First-principles data

r2SCAN + harmonic transition-state theory predicts that a near-interface Si dangling bond with three Si back-bonds at HfSiO4/Si(001) (0.6 Å into the Si from interface 1, the upper (001) face of Si against HfSiO4, total charge 0, reaction: Si• + HF → Si-F + H) (remark: one path at one site in one model; the released atom ends up bonded, not free; more than one step, with one saddle converged; only H's modes are counted; no tunnelling; not checked against measurements) has a forward H/D kinetic isotope effect at 125 °C of 4.1, a forward H/D kinetic isotope effect at 400 °C of 2.4, a kinetic isotope effect on the reverse rate constant, kH/kD, at 125 °C of 1.1 and a kinetic isotope effect on the reverse rate constant, kH/kD, at 400 °C of 1.3. r2SCAN + harmonic transition-state theory gives a regular Si-N bond near the interface of nitrided SiO2 on 4H-SiC(11-20) (0.8 Å into the 4H-SiC from interface 1, total charge 0, reaction: Si-N + H2 → Si-H + H-N) (remark: one path at one site in one model; only H's modes are counted; no tunnelling; not checked against measurements) a forward H/D kinetic isotope effect at 125 °C of 1.3, a forward H/D kinetic isotope effect at 400 °C of 1.7, a kinetic isotope effect on the reverse rate constant, kH/kD, at 125 °C of 3.7 and a kinetic isotope effect on the reverse rate constant, kH/kD, at 400 °C of 2.4. r2SCAN + harmonic transition-state theory predicts that an O vacancy near the interface of amorphous HfO2 on amorphous In3GaZn2O8 (2.8 Å into the amorphous In3GaZn2O8 from interface 2, total charge 0, reaction: the O vacancy + H2 → 2 H on its cations) (remark: one path at one site in one model; only H's modes are counted; no tunnelling; not checked against measurements) has a forward H/D kinetic isotope effect at 125 °C of 4.2, a forward H/D kinetic isotope effect at 400 °C of 2.7, a kinetic isotope effect on the reverse rate constant, kH/kD, at 125 °C of 1.8 and a kinetic isotope effect on the reverse rate constant, kH/kD, at 400 °C of 1.6. r2SCAN + harmonic transition-state theory predicts that a regular O atom near the interface of amorphous Al2O3 on amorphous InGaZn4O7 (0.4 Å into the amorphous Al2O3 from interface 2, total charge +1, reaction: O-H → H on another O, sought towards the channel's middle) (remark: one path at one site in one model; only H's modes are counted; no tunnelling; not checked against measurements) has a forward H/D kinetic isotope effect at 125 °C of 3.9, a forward H/D kinetic isotope effect at 400 °C of 2.4, a kinetic isotope effect on the reverse rate constant, kH/kD, at 125 °C of 3.7 and a kinetic isotope effect on the reverse rate constant, kH/kD, at 400 °C of 2.4. r2SCAN + harmonic transition-state theory gives a Si dangling bond (backed by three O) near the interface of nitrided SiO2 on Si(001) (5.8 Å into the amorphous SiO2 from interface 1, total charge 0, reaction: Si• + H2 → Si-H + H) (remark: one path at one site in one model; only H's modes are counted; no tunnelling; the same calculation in HSE06 missed its lab check) a forward H/D kinetic isotope effect at 125 °C of 5.4, a forward H/D kinetic isotope effect at 400 °C of 3.1, a kinetic isotope effect on the reverse rate constant, kH/kD, at 125 °C of 2.0 and a kinetic isotope effect on the reverse rate constant, kH/kD, at 400 °C of 1.7. r2SCAN + harmonic transition-state theory predicts that a Si dangling bond (backed by three Si, a model of the Pb1 centre) near the interface of (001) silicon with a Si4O5N2 overlayer (1.0 Å into the Si from interface 2, total charge 0, reaction: Si-H → bare Si + H on a nearby anion) (remark: one path at one site in one model; only H's modes are counted, with one too many at the saddle; no tunnelling; the same calculation in HSE06 missed its lab check) has a forward H/D kinetic isotope effect at 125 °C of 1.3 and a forward H/D kinetic isotope effect at 400 °C of 1.2. r2SCAN + harmonic transition-state theory gives an O vacancy near the interface of amorphous Al2O3 on amorphous InGaZnO4 (1.5 Å into the amorphous InGaZnO4 from interface 1, total charge +2, reaction: H in the O vacancy + H on a nearby anion → the vacancy + H2) (remark: one path at one site in one model; only H's modes are counted; no tunnelling; not checked against measurements) a forward H/D kinetic isotope effect at 125 °C of 2.2 and a forward H/D kinetic isotope effect at 400 °C of 1.7.